Calculated properties

Formula & System & Functional & Remark & I$_{IR}$ per cell (in-plane, x + y) [km/mol] \\
\hline
amorphous InGaZnO$_4$ surface carrying 6.9 × 10¹⁴ OH/cm² & band of the bend of OH bonded to Ga and In (mixed with the bend of OH bonded to two Zn; the lower in wavenumber of 2 such; one mode per cell) at the reacting site before the step O-H* + HfCl4 → O-HfCl3* + HCl, 1.2 nm² cell & DFT (PBEsol) & not checked against measurements; one small patch, and a learned potential made the glass; rough, from few k-points & 84 \\